{"compound": "Ti5TaC5", "space_group": "C2/m, No. 12", "system": "(010) surface plane", "method": "r²SCAN", "vacuum work function [eV]": 3.84}
{"compound": "GeAs2Se5", "space_group": "P2, No. 3", "method": "r2SCAN+rVV10", "magnetization M [μ_B/atom]": 0.00}